DFT-PBEsol predicts that randomly placed interstitial F atoms in Ta (Im-3m) (3.0 per 100 lattice sites) has a closest F···F contact of 2.27 angstrom, a minimum F–Ta nearest-neighbor distance of 2.05 angstrom and a closest Ta···Ta contact of 2.59 angstrom.